Simulation summary

| crystal | symmetry | case | method | remark | result |
|---|---|---|---|---|---|
| post-perovskite calcium iridate | - | - | GGA-PBEsol | doubtful: two programs disagree under PBEsol | reflectance (589 nm) 19.51 %; k (193 nm) 1.331 |
| hexagonal Ti<sub>2</sub>PtNiAl<sub>2</sub> | P-6m2 | neutral Ti<sub>Pt</sub>, 36-atom supercell | TM | - | DOS within ~0.4 eV of E<sub>F</sub> 0.788 states/eV per atom |
| cubic LaPt<sub>4</sub>Ag | F-43m | Pd<sub>Pt</sub>, sublattice concentration 1/16 | GGA-PBEsol | - | DOS within ~0.4 eV of E<sub>F</sub> 0.575 states/eV per atom |
| orthorhombic Cu<sub>2</sub>ZnO<sub>3</sub>(100) surface | Pmmn | film thickness 3.9 Å | GGA-PBEsol | - | theoretical E<sub>g</sub> (direct) 0.248 eV |
| tetragonal Cs<sub>2</sub>CdGeS<sub>4</sub> | I-4 | - | LDA | doubtful: it includes the strain energy of another functional's geometry | formation enthalpy -0.93 eV atom⁻¹ |
| trigonal CaIn<sub>2</sub>Ge<sub>2</sub> | P-3m1 | - | GGA-PBEsol | - | DOS within ~0.2 eV of E<sub>F</sub> 0.152 states/eV per atom; VRH shear modulus G 27.36 GPa; VRH Young's modulus 69.38 GPa; C11 97.93 GPa; C12 39.06 GPa; C13 27.74 GPa |
| monoclinic La<sub>2</sub>NiPtO<sub>6</sub> | C2/m | Bi<sub>Ni</sub>, sublattice concentration 1/4 | HSE06 | not the ground state; doubtful: the cell isn't fully relaxed | theoretical largest eigenvalue gap in the neighborhood of the Fermi level 2.063 eV; theoretical E<sub>LUMO</sub> − E<sub>HOMO</sub> 0.000 eV; total magnetic moment per cell 5 Bohr magnetons; largest local spin magnetic moment μ<sub>spin</sub> 1.703 Bohr magnetons |
| monoclinic ordered Cd<sub>0.8</sub>Hg<sub>0.2</sub>Se<sub>0.2</sub>Te<sub>0.8</sub> | Cm | Ga<sub>Cd</sub> (site 4 of 4), sublattice concentration 1/12 | optB86b-vdW | doubtful: it includes the strain energy of another functional's geometry | substitution energy E<sub>sub</sub> 0.62 eV |
| orthorhombic Si<sub>4</sub>CGe<sub>3</sub> | Pmm2 | B<sub>C</sub>, sublattice concentration 1/4 | LDA | doubtful: it includes the strain energy of another functional's geometry | substitution energy E<sub>sub</sub> -0.67 eV |
| tetragonal ordered Mg<sub>0.5</sub>Zn<sub>0.5</sub>Si<sub>0.5</sub>Ge<sub>0.5</sub>P<sub>2</sub> | I-4 | - | GGA-PBEsol | - | crystallographic density D<sub>x</sub> 3.217 g/cc; avg. NN distance r<sub>NN</sub> 2.313 Å; unit-cell edge length a 5.528 Å; lattice parameter c 10.62 Å; avg. distance from Si to its 4 NNs 2.260 Å; avg. distance from Ge to its 4 NNs 2.326 Å |
| tetragonal Ta<sub>5</sub>Mo<sub>4</sub>(101) surface | I4/mmm | film thickness 12.1 Å | r2SCAN+SOC | - | DOS within ~0.2 eV of E<sub>F</sub> 0.804 states/eV per atom |
| Zr5Ge4 | P63/mcm | - | HISS | - | DOS within ~0.4 eV of E<sub>F</sub> 0.364 states/eV per atom |
| rhombohedral SrZn<sub>2</sub>In(11-20) surface | R3m | film thickness 6.6 Å | rev-vdW-DF2 | doubtful | DOS within ~0.2 eV of E<sub>F</sub> 0.543 states/eV per atom |
| monoclinic gadolinium niobate (GdNbO<sub>4</sub>) | C2/c | (010) face, film thickness 11.0 Å | r²SCAN | - | largest local spin magnetic moment μ<sub>spin</sub> 6.930 Bohr magnetons |
| tetragonal Y<sub>4</sub>Rh<sub>3</sub>Au | P4/mmm | La<sub>Y</sub> (13-fold site), sublattice concentration 1/16 | r²SCAN | - | substitution energy E<sub>sub</sub> 0.51 eV |
| cubic ZrIrCuAl | F-43m | - | r²SCAN | - | unit-cell edge length a 6.289 Å; crystallographic density D<sub>x</sub> 9.986 g/cc; avg. NN distance r<sub>NN</sub> 2.723 Å; min. internuclear distance 2.723 Å |